Calculated properties

gaseous Mo(NtBu)H, name: (tert-butylimido)hydridomolybdenum | G0W0@ωB97X-D3(BJ)//ωB97X-D3(BJ) (remark: not checked against measurements) | binding energy of occupied level 13 (counted from the highest, with levels of like energy grouped) 14.0 eV | binding energy of occupied level 14 (counted from the highest, with levels of like energy grouped) 15.3 eV | binding energy of occupied level 15 (counted from the highest, with levels of like energy grouped) 15.5 eV | binding energy of occupied level 16 (counted from the highest, with levels of like energy grouped) 17.7 eV | binding energy of occupied level 17 (counted from the highest, with levels of like energy grouped) 22.4 eV | binding energy of occupied level 18 (counted from the highest, with levels of like energy grouped) 22.9 eV
O vacancy holding one H in amorphous Ga-Zn oxide (Ga:Zn = 1:5) | HSE06 (relaxed in HSE06) (remark: a learned potential made the glass; not checked against measurements) | standard deviation over sites of the lowest single-hop barrier (charge +1, H moves among the metals) 0.55 eV
Cl-Si(100)(2×1) with one Si-Cl bond on each dimer atom, one impact of a neutral 50 eV Ar atom, incident at 55° from the normal, on a line that passes 0.91 Å from Cl 1.9 Å above the top and 1.65 Å from Si 1.2 Å below the top, slab at 0 K | r2SCAN+rVV10 on r2SCAN geometries (remark: not checked against measurements; a longer run might end differently; one trajectory, not a mean) | lasting energy change (of the relaxed slab and whatever left it, at rest, over the untouched slab and the free projectile) 4.22 eV
WF6 adsorbed on InP(100)-(2×2), ending in P dimers with one H each, coverage 0.72 per nm², intact | ωB97M-V//r2SCAN+rVV10 (remark: not checked against measurements) | adsorption energy (negative if bound) -0.61 eV
SiH2Cl2 adsorbed on Si-terminated IrSi(011) (axes b < a < c) precovered with 2.5 CH2CHCH2 per nm², 1.57 nm² cell | r2SCAN+rVV10//rev-vdW-DF2 (remark: the same calculation in rev-vdW-DF2 missed its lab check on clean surfaces; an adsorbed state may be short-lived) | change in adsorption energy from the clean surface (positive if weaker) 0.12 eV
an extra Co atom in amorphous As2Se3, charge +1, mean over cells | DFT-r2SCAN (remark: a learned potential made the glass; the guest binds to a flaw of the glass in some cells) | Bader charge of Co (at the start of migration) 0.54 e | net spin moment (at the start of migration) 1 μB | distance from Co to its nearest atom (at the start of migration) 2.35 Å | strain energy of the glass (at the start of migration) 1.26 eV
SiO₂/GaN structure with polar interfaces, Si atom (bonded to 4 O at 1.61 to 1.63 Å; 2.9 Å from the defect's centre; 5.3 Å into the amorphous SiO2 from the interface at the N face (000-1) of GaN) at an O vacancy (charge +2; 2.7 Å into the amorphous SiO2 from the interface at the N face (000-1) of GaN) in a stack | HSE06 ΔSCF (remark: atoms' shifts narrowly missed their lab check; one small model of the interface; the frozen core made Si's shifts 12% too large in test molecules) | core-level Si 2p binding-energy shift (relative to the same atom without the defect) 0.74 eV
bilayer of GaSe-type GaInSe2 (Se-Ga-In-Se from the bottom) on SnSe2 in AbC CbbC stacking, sites lettered from the bottom, anions in capitals, strained to a common lattice | optB86b-vdW (remark: not checked against measurements; sensitive to the choice of valence shells) | energy relative to AbC AccA stacking 84.78 meV per unit cell | interlayer spacing between the facing atomic planes 3.788 Å
zinc-blende gallium monophosphide (F4̄3m), Si substituting for P, charge 0, spin 1/2, about Cs symmetry, nucleus: P with 4 Ga at 2.35 to 2.38 Å, 3.84 Å from the atom with the most spin | r2SCAN on HSE06 geometries (remark: probably depends on the cell's size; sensitive to the k-mesh) | net spin on the atom (in its Voronoi cell) 0.026 electrons
reaction Cu(acac)2(g) → Cu(s) + 15/8 CH3CCH(g) + 2 CH2CO(g) + 3/8 CO2(g) + 5/4 H2O(g), acac: acetylacetonate | optB88-vdW//rev-vdW-DF2 (remark: this method missed its lab check, putting depositions too far uphill) | electronic reaction energy 5.69 eV | reaction free energy with each gas at 1 bar (200 °C) 1.68 eV | reaction free energy with each gas at 1 bar (300 °C) 0.94 eV | reaction free energy with each gas at 1 bar (400 °C) 0.20 eV
unsupported orthorhombic GeO₂(001) film (α-PbO₂ type, Pbcn, 10 cation layers), indexed on a 4.3 × 5.3 × 4.8 Å cell, bare | one-shot HSE06 on r2SCAN+rVV10 orbitals and geometries (remark: not checked against measurements; the k-mesh can miss a band edge) | electron affinity (from the bulk band edge, mean of both faces) 5.99 eV
pristine cobalt (0001) substrate, surface Co atom (bonded to 9 Co, and to Al of the adsorbate; level with the adsorbate-free surface's top heavy atom; one of 3 alike) beside the adsorbed product of the step AlMe3 → AlMe2* + Me*, coverage 1.19 per nm² | r2SCAN ΔSCF on r2SCAN+rVV10 geometries (remark: its lab check passed, but had no case like this; the product may have lower forms; about the mean of a spin-split line) | core-level Co 2p3/2 binding-energy shift (relative to the substrate's own line) -0.07 eV | initial-state part of the Co 2p3/2 shift (relative to the substrate's own line) -0.14 eV | final-state (screening) part of the Co 2p3/2 shift (relative to the substrate's own line) 0.07 eV
4H-SiC slab with a bare (112̄0) face, C atom (in C5H7O2; bonded to O and 3 C; one of 2 alike) of reacted acetylacetone (enol) (split into C5H7O2 (on C and Si) and H (on C)), coverage 0.93 per nm² | HSE06 ΔSCF on r2SCAN+rVV10 geometries (remark: other products may be lower) | core-level C 1s binding energy (from the vacuum level of the adsorbate-free surface, calibrated to one measured line) 291.17 eV | core-level C 1s binding-energy shift (relative to the substrate's own line) 3.27 eV
Al₃Ni₂ (P3̄m1), Sn diffusing by the vacancy mechanism, starting from Sn on Ni's site and a vacancy of Ni, whose lowest pair has Sn moved to Al's site | RPBE on r2SCAN geometries (remark: not checked against measurements; the host rearranges differently round the pair and the lone vacancy) | solute-vacancy binding energy (positive if they attract) 1.19 eV
m-phase HfO₂(001) on an amorphous SiO₂ layer, O atom (bonded to 1 Si at 1.69 Å and 2 Hf at 2.14 to 2.19 Å; 2.7 Å from the defect's centre; 0.1 Å into the monoclinic HfO2 from the interface) at an O vacancy with added N (charge -1; 0.3 Å into the monoclinic HfO2 from the interface) in a stack | PBEsol ΔSCF on HSE06 geometries (remark: atoms' shifts narrowly missed their lab check; one small model of the interface) | core-level O 1s binding-energy shift (relative to the same atom without the defect) -0.60 eV | initial-state part of the O 1s shift (relative to the same atom without the defect) -0.49 eV | final-state (screening) part of the O 1s shift (relative to the same atom without the defect) -0.11 eV
(CH₃)₃CNH₂/Pt(111) | rev-vdW-DF2 | shortest bond from adsorbate N to surface Pt 2.14 Å | longest C-C bond length within the adsorbate 1.54 Å | C-N bond length within the adsorbate 1.51 Å
breaking of the silicon-silicon bond in Si(OH)₃-SiH(SiH₃)₂ (a molecular model of silicon) by the F⁻ ion in water, 3 further explicit waters, etchant at 1 mol/L, associative path | LC-ωPBE-D3(BJ)/SMD//B3LYP-D4 (remark: this method missed its lab check; the change with temperature is unreliable) | log10 of the Eyring rate per bond in s⁻¹ (80 °C, 1 mol/L of etchant) 3.5
NiCl* on Al/Ni-terminated NiAl(110) precovered with 7.5 Cl*/nm², 0.94 nm² cell | optB88-vdW//rev-vdW-DF2 (remark: the same calculation in rev-vdW-DF2 missed its lab check on clean surfaces) | formation energy (against Ni(s), HCl(g) and H2(g)) -0.29 eV | change in adsorption energy from the clean surface (positive if weaker) 0.30 eV
diffusion of the pair of substitutional Ti and a vacancy on Al sites along the Σ3 (112)[1-10] symmetric tilt grain boundary in L12 Al3Sc | RPBE (remark: not checked against measurements) | migration barrier (along [1-10]) 2.14 eV | migration barrier (along [11-1]) 2.03 eV
α-cristobalite SiO₂(101) slab bearing 4.9 single silanols (≡Si-OH) per square nanometer of surface, loss peak (mostly the O-H stretch of weakly hydrogen-bonded OH bonded to Si; the higher in wavenumber of 2 such) in the infrared difference spectrum (after less before, reacting groups only, field normal to the surface, 20 cm-1 line width) of the step O-H* + SiMe3(OEt) → O-SiMe2(OEt)* + CH4, 1.6 nm² cell | r2SCAN+rVV10 (remark: such values missed their lab check in r2SCAN+rVV10; the product may have lower forms) | harmonic wavenumber 3772 cm-1
gaseous As(tBu), name: (tert-butyl)arsenic | binary-encounter-Bethe (BEB) theory on G0W0 levels//ωB97X-D3(BJ) (remark: not checked against measurements) | electron-impact ionization rate coefficient (Maxwellian electrons, kT = 2 eV) 6.9e-16 m³/s | electron-impact ionization rate coefficient (Maxwellian electrons, kT = 3 eV) 4.6e-15 m³/s | electron-impact ionization rate coefficient (Maxwellian electrons, kT = 5 eV) 2.6e-14 m³/s | electron-impact ionization rate coefficient (Maxwellian electrons, kT = 10 eV) 1.2e-13 m³/s
SiBr₂I₂(ads) → SiBrI₂(ads) + Br(ads) on Si-terminated Mo₅Si₃(110) | optB88-vdW//rev-vdW-DF2 (remark: the same calculation in rev-vdW-DF2 missed its lab check; a much lower path may exist; DFT didn't follow the whole path) | activation barrier from the adsorbed reactant 1.57 eV | energy of the transition state relative to the gas-phase reactant -0.87 eV
vanadium(III) nitride (P6̄m2), In substituting for N, rich limits set by the pure elements or spontaneous vacancies, ignoring other compounds | DFT-r2SCAN (remark: not checked against measurements; a structure wasn't relaxed in its final electronic state) | solution energy (V-rich, In from bulk In) 10.83 eV | solution energy (N-rich, In from bulk In) 13.54 eV
model 3 of the (Si2O)≡Si• dangling bond near the Si(001)/SiO₂ interface, 0.7 Å into the Si from interface 2, total charge 0, reaction: Si• + H2O → Si-OH + H | r2SCAN+rVV10 (remark: one path at one site in one model; the bonds that change differ from those named; the released atom ends up bonded, not free; only one step of a longer route, starting from an intermediate; not checked against measurements) | reverse barrier 0.91 eV